{"formula": "α-cristobalite SiO2(101) at a hydroxyl coverage of 4.9 nm⁻² (one OH per silanol Si)", "case": "reaction Zn-O-H* + GaMe3 → Zn-O-GaMe2* + CH4 (next cycle's ligand exchange; following O-H* + ZnMe2 → O-ZnMe* + CH4 and then O-ZnMe* + H2O → O-Zn(OH)* + CH4; the grafted Zn is bonded to one O and one OH of the surface), 1.63 nm² cell", "xc": "transition-state theory on rev-vdW-DF2//r2SCAN+rVV10", "remark": "r2SCAN+rVV10 missed its lab check on barriers; a higher saddle may lie on the way; a lower path may exist", "log10(kf/s⁻¹) at 300 °C starting from the adsorbed pre-reaction complex": 5.0, "log10(kf/s⁻¹) at 400 °C starting from the adsorbed pre-reaction complex": 6.1}